At the r²SCAN+rVV10 level, AgSnTe2 (R-3m, #166) shows a real part of the dielectric function at 633 nm of 2.6 and an imaginary dielectric function ε2(633 nm) of 13.